Formula	Space group	Case	Method	Full width at half maximum of the defect emission at 300 K [eV]	Defect Huang-Rhys factor S
MgBeSi₂P₄	#82	bismuth incorporated on the silicon sublattice	the study of a defect (r2SCAN, along one configuration coordinate)	0.23	4.0